Compound	Symmetry	Functional	Formation energy per atom [eV atom⁻¹]
Re2TaTi	Pmmm	r²SCAN	-0.32